Task: estimate the DD-r2SCAN result for the Si_C-O_i complex in 4H-SiC (on the quasi-cubic site of C, net spin 1 μB at charge +3 and 0 μB at charge +2) (remark: one charge is never the lowest (negative U)).
Answer: mass-weighted displacement ΔQ between the charge states (+3/+2) 1.43 amu^½ Å and largest displacement of an atom between the charge states (+3/+2) 0.19 Å

Q: What does HISS give for Ge on Si's site next to interstitial Cl in diamond cubic Si [Fd-3m] (net spin 0 μB at charge +1 and 1 μB at charge 0) (remark: the pair isn't bound at some charges)?
A: The mass-weighted displacement ΔQ between the charge states (+1/0) is 3.84 amu^½ Å and the largest displacement of an atom between the charge states (+1/0) is 0.54 Å.

Task: estimate the DD-r2SCAN result for F on O's site next to Hf on Si's site in alpha-quartz SiO2 [P3221] (net spin 1 μB at charge 0 and 0 μB at charge -1, in a metastable form at charge 0) (remark: one charge is never the lowest (negative U); it has rearranged away from the named sites).
Answer: mass-weighted displacement ΔQ between the charge states (0/-1) 9.49 amu^½ Å and largest displacement of an atom between the charge states (0/-1) 1.31 Å

Q: What does HISS give for the point defect N_O in theta-Al2O3 (on the O site with 3 Al neighbours at a mean 1.83 Å, net spin 0 μB at charge +3 and 1 μB at charge +2) (remark: it has rearranged away from the named sites; the same atoms are lower as another defect)?
A: The mass-weighted displacement ΔQ between the charge states (+3/+2) is 4.69 amu^½ Å and the largest displacement of an atom between the charge states (+3/+2) is 0.71 Å.

Q: What does DD-r2SCAN give for Pt on Zr's site in monoclinic ZrO2 [P21/c] (net spin 0 μB at charge -2 and 1 μB at charge -3) (remark: one charge is never the lowest (negative U))?
A: The mass-weighted displacement ΔQ between the charge states (-2/-3) is 2.49 amu^½ Å and the largest displacement of an atom between the charge states (-2/-3) is 0.31 Å.

Task: estimate the HISS result for the Va_O-H_i complex in HfZrO4 [Pc] (on the O site with 2 Hf + 1 Zr neighbours at a mean 2.11 Å, net spin 0 μB at charge +3 and 1 μB at charge +2) (remark: one charge is never the lowest (negative U); the pair isn't bound at some charges).
Answer: mass-weighted displacement ΔQ between the charge states (+3/+2) 3.60 amu^½ Å and largest displacement of an atom between the charge states (+3/+2) 0.23 Å

Q: What does DD-r2SCAN give for the point defect Al_N in wurtzite AlN [P6_3mc] (net spin 1 μB at charge +3 and 0 μB at charge +2, in a metastable form at charge +2) (remark: one charge is never the lowest (negative U))?
A: The mass-weighted displacement ΔQ between the charge states (+3/+2) is 1.76 amu^½ Å and the largest displacement of an atom between the charge states (+3/+2) is 0.17 Å.

Q: What does DFT-r2SCAN give for the Hf_Ga-Va_Ga complex in monoclinic Ga2O3 (on the Ga site with 4 O neighbours at a mean 1.84 Å and the Ga site with 4 O neighbours at a mean 1.84 Å, net spin 2 μB at charge +2 and 1 μB at charge +1) (remark: the spin is unsure; one charge is never the lowest (negative U); the pair isn't bound at some charges)?
A: The mass-weighted displacement ΔQ between the charge states (+2/+1) is 6.73 amu^½ Å and the largest displacement of an atom between the charge states (+2/+1) is 0.64 Å.

Task: estimate the DD-r2SCAN result for the Fe_Ga-In_Ga complex in wurtzite GaN (net spin 4 μB at charge +1 and 5 μB at charge 0).
Answer: mass-weighted displacement ΔQ between the charge states (+1/0) 0.95 amu^½ Å and largest displacement of an atom between the charge states (+1/0) 0.07 Å

Task: estimate the DD-r2SCAN result for the point defect Ta_i in β-Si3N4 (net spin 1 μB at charge 0 and 0 μB at charge -1, in a metastable form at charge -1) (remark: one charge is never the lowest (negative U)).
Answer: mass-weighted displacement ΔQ between the charge states (0/-1) 0.74 amu^½ Å and largest displacement of an atom between the charge states (0/-1) 0.05 Å

Task: estimate the HISS result for the Mg_Hf-H_i complex in baddeleyite-type HfO2 (net spin 1 μB at charge 0 and 0 μB at charge -1) (remark: one charge is never the lowest (negative U)).
Answer: mass-weighted displacement ΔQ between the charge states (0/-1) 3.76 amu^½ Å and largest displacement of an atom between the charge states (0/-1) 0.23 Å